Calculated properties

formula	space group	case	theory	workfunction [eV]
(10-12)-oriented La3Mg3Ni2Al surface	P-62m	without spin polarization	PBEsol	3.0
(112)-oriented NiPt3Zn4 surface	I4/mmm	without spin polarization	r²SCAN	4.8